First-principles data

DFT (r2SCAN) gives CuSrF5 in C2/c, #15 an electron DOS mass mde of 9.3 mₑ, an effective density of states in the conduction band at 300 K of 7.1e+20 per cm³, a splitting between the lowest CB and the next like-spin CB of 0.00 eV, an effective mass of a hole (m*h) of 9.5 mₑ, a density of states effective mass of holes of 14 mₑ and a NV (300 K) of 1.3e+21 per cm³. DFT (r2SCAN) predicts that IrSc2BiO8 in Cmmm, #65 has an electron DOS mass mde of 12 mₑ, an effective density of states in the conduction band at 300 K of 1e+21 per cm³, a splitting between the lowest CB and the next like-spin CB of 0.04 eV, an effective mass of a hole (m*h) of 3.5 mₑ, a density of states effective mass of holes of 6.0 mₑ and a NV (300 K) of 3.7e+20 per cm³. r2SCAN+U+rVV10 gives VNa6Br8 in Fm-3m, #225 an electron DOS mass mde of 2.0 mₑ, an effective density of states in the conduction band at 300 K of 7.2e+19 per cm³, a splitting between the lowest CB and the next like-spin CB of 0.22 eV, an opposite-spin CB edge relative to the overall CB minimum of 0.47 eV, an effective mass of a hole (m*h) of 19 mₑ and a density of states effective mass of holes of 16 mₑ. r2SCAN+U predicts that RbMoS2O8 in P-3, #147 has an electron DOS mass mde of 10 mₑ, an effective density of states in the conduction band at 300 K of 8.3e+20 per cm³, a splitting between the lowest CB and the next like-spin CB of 0.00 eV, an opposite-spin CB edge relative to the overall CB minimum of 0.17 eV, an effective mass of a hole (m*h) of 22 mₑ and a density of states effective mass of holes of 17 mₑ. r2SCAN+U predicts that usovite-type V2CuCaBa2F14 has an electron DOS mass mde of 20 mₑ, an effective density of states in the conduction band at 300 K of 2.3e+21 per cm³, a splitting between the lowest CB and the next like-spin CB of 0.00 eV, an opposite-spin CB edge relative to the overall CB minimum of 2.00 eV, a density of states effective mass of holes of 19 mₑ and a NV (300 K) of 2.1e+21 per cm³. r2SCAN+rVV10 gives Gd2Te3 in Pnma, #62 an electron DOS mass mde of 0.43 mₑ, an effective density of states in the conduction band at 300 K of 7e+18 per cm³, a splitting between the lowest CB and the next like-spin CB of 0.46 eV, an effective mass of a hole (m*h) of 0.62 mₑ, a density of states effective mass of holes of 0.72 mₑ and a NV (300 K) of 1.5e+19 per cm³. DFT (r2SCAN) gives Pb10O4(BO3)3I3 in Cc an electron DOS mass mde of 0.49 mₑ, an effective density of states in the conduction band at 300 K of 8.7e+18 per cm³, an energy separation between the two lowest conduction bands of 0.37 eV, an effective mass of a hole (m*h) of 7.1 mₑ, a density of states effective mass of holes of 7.9 mₑ and a NV (300 K) of 5.6e+20 per cm³. r2SCAN+U+rVV10 gives Tl3CaMn2Cl9 in P-3m1 an electron DOS mass mde of 0.99 mₑ, an effective density of states in the conduction band at 300 K of 2.5e+19 per cm³, a splitting between the lowest CB and the next like-spin CB of 0.30 eV, an effective mass of a hole (m*h) of 7.1 mₑ, a density of states effective mass of holes of 12 mₑ and a NV (300 K) of 1.1e+21 per cm³. r2SCAN+rVV10 predicts that PaErCa2Sb4 in P2/m, #10 has an electron DOS mass mde of 0.59 mₑ, an effective density of states in the conduction band at 300 K of 1.1e+19 per cm³, an energy separation between the two lowest conduction bands of 0.03 eV, an effective mass of a hole (m*h) of 0.61 mₑ, a density of states effective mass of holes of 0.92 mₑ and a NV (300 K) of 2.2e+19 per cm³. r2SCAN+rVV10 predicts that Rb2TeSe2 in Cmc2_1, #36 has an electron DOS mass mde of 1.5 mₑ, an effective density of states in the conduction band at 300 K of 4.8e+19 per cm³, an energy separation between the two lowest conduction bands of 0.31 eV, an effective mass of a hole (m*h) of 1.3 mₑ, a density of states effective mass of holes of 2.0 mₑ and a NV (300 K) of 6.9e+19 per cm³. DFT (r2SCAN) gives Ga2EuAs2O7 in R32, #155 an electron DOS mass mde of 3.6 mₑ, an effective density of states in the conduction band at 300 K of 1.7e+20 per cm³, a splitting between the lowest CB and the next like-spin CB of 0.77 eV, an opposite-spin CB edge relative to the overall CB minimum of 0.05 eV and a ΔE to next VB (same spin) of 0.00 eV. r2SCAN+rVV10 predicts that Al(NH3)2F3 in C2/m has an electron DOS mass mde of 0.53 mₑ, an effective density of states in the conduction band at 300 K of 9.7e+18 per cm³, an energy separation between the two lowest conduction bands of 3.24 eV, an effective mass of a hole (m*h) of 1.5 mₑ, a density of states effective mass of holes of 1.8 mₑ and a NV (300 K) of 6e+19 per cm³. r2SCAN+rVV10 predicts that InErBa2S5 in Cmc2_1, #36 has an electron DOS mass mde of 0.36 mₑ, an effective density of states in the conduction band at 300 K of 5.5e+18 per cm³, an energy separation between the two lowest conduction bands of 0.31 eV, an effective mass of a hole (m*h) of 1.5 mₑ, a density of states effective mass of holes of 1.7 mₑ and a NV (300 K) of 5.8e+19 per cm³. DFT (r2SCAN) predicts that ScYO3 in Imma, #74 has an electron DOS mass mde of 0.78 mₑ, an effective density of states in the conduction band at 300 K of 1.7e+19 per cm³, an energy separation between the two lowest conduction bands of 0.20 eV, an effective mass of a hole (m*h) of 1.3 mₑ, a density of states effective mass of holes of 1.4 mₑ and a NV (300 K) of 4.1e+19 per cm³. r2SCAN+U predicts that NiAgRbF6 in P312, #149 has an electron DOS mass mde of 9.8 mₑ, an effective density of states in the conduction band at 300 K of 7.7e+20 per cm³, a splitting between the lowest CB and the next like-spin CB of 0.10 eV, an opposite-spin CB edge relative to the overall CB minimum of 4.23 eV, an effective mass of a hole (m*h) of 41 mₑ and a density of states effective mass of holes of 17 mₑ. DFT (r2SCAN) predicts that CsAg2HfF8 in C2/m has an electron DOS mass mde of 6.7 mₑ, an effective density of states in the conduction band at 300 K of 4.4e+20 per cm³, a splitting between the lowest CB and the next like-spin CB of 3.31 eV, an opposite-spin CB edge relative to the overall CB minimum of 3.27 eV, an effective mass of a hole (m*h) of 10 mₑ and a density of states effective mass of holes of 5.4 mₑ.